Simulation summary

Calculations on an O atom (bonded to 1 Ga and 2 Zn; 3.66 Å from the defect) at interstitial H (charge +1; as a hydroxyl; nearest metals Zn at 2.6 Å, In at 2.6 Å, In at 2.7 Å, Ga at 3.4 Å and Ga at 3.4 Å) in amorphous InGaZnO4 (cooled at 270 K/ps) with LAK on r²SCAN geometries (remark: such values missed their lab check; a learned potential made the glass) yield a ¹⁷O quadrupolar coupling constant C_Q of 5.04 MHz.